compound, functional, remark, result, expt.
fcc Ag(100)/hexagonal SrAs(101̄0), r2SCAN+rVV10 with HSE06 band edges, this method failed a lab check: a barrier's change between two metals on one substrate, electron barrier -0.0262 eV; hole barrier 0.598 eV, -
BeTe(001)–Zr interface, r2SCAN with HSE06 band edges, this method failed a lab check: a barrier's change between two contacts on one III–V crystal; this method failed a lab check: a barrier's change between two nitrides or other such compounds on Si or Ge, electron barrier 1.89 eV; hole barrier 0.522 eV, -
Na on Cd2SeTe(110), r2SCAN with HSE06 band edges, this method failed a lab check: a barrier's change between two contacts on one III–V crystal; this method failed a lab check: a barrier's change between two nitrides or other such compounds on Si or Ge, electron barrier 0.113 eV; hole barrier 0.984 eV, -
monoclinic NbSb₂(001)/monoclinic Cu₂GeS₃(010), r2SCAN+rVV10 with HSE06 band edges, this method failed a lab check: a barrier's change between two metals on one substrate, electron barrier 0.309 eV; hole barrier 0.921 eV, -
"fcc Au(111)/cubic CdSe(111)A, lattice match 4", r2SCAN+rVV10 with HSE06 band edges, this method failed a lab check: a barrier's change between two metals on one substrate, electron barrier 0.461 eV; hole barrier 0.929 eV, "Au on CdSe: Schottky barrier for electrons = 0.49 eV (300 K, n-type)"
Ti₂CCl₂/1L GeSe junction, r2SCAN+rVV10 with HSE06 band edges, "this method failed a lab check: a barrier's change between two contacts, against spectra", electron barrier 1.38 eV; hole barrier 0.493 eV, -
CsCl-type TmTl(110)/tetragonal PbTiO₃(100), r2SCAN+rVV10 with HSE06 band edges, this method failed a lab check: a barrier's change between two metals on one substrate; 4f levels left out, electron barrier 0.134 eV; hole barrier 2.72 eV, -
orthorhombic NiSi(001)/monoclinic HfO₂(101̄), r2SCAN+rVV10 with HSE06 band edges, this method failed a lab check: a barrier's change between two metals on one substrate, electron barrier 1.81 eV; hole barrier 3.85 eV, -
P63/mmc Hf(10-10) on I4/mmm Ba2ZrS4(001), r2SCAN+rVV10 with HSE06 band edges, this method failed a lab check: a barrier's change between two metals on one substrate, electron barrier -0.974 eV; hole barrier 2.34 eV, -
R-3c Zr3O(0001) on Pm-3m Mg3NF3(100), r2SCAN+rVV10 with HSE06 band edges, this method failed a lab check: a barrier's change between two metals on one substrate, electron barrier 1.66 eV; hole barrier 3.82 eV, -
hexagonal Ti(101̄1)/orthorhombic BaMgF₄(010), r2SCAN+rVV10 with HSE06 band edges, this method failed a lab check: a barrier's change between two metals on one substrate, electron barrier 1.54 eV; hole barrier 7.92 eV, -
Al₃Sc(111) coating on Al₂O₃(100) (β-gallia type), r2SCAN+rVV10 with HSE06 band edges, -, electron barrier 2.69 eV, -